[vdW-DF-cx] tetragonal BaMg2Si2 (space group I4/mmm), (100) facet, 6.9 Å thick layer: density of states N(E) averaged over approximately EF ± 0.2 eV = 0.474 states/eV per atom
[r2SCAN+rVV10] cubic Ta3Ga2N (space group P4132), (001) facet, 3.5 Å thick layer: electron work function = 4.0 eV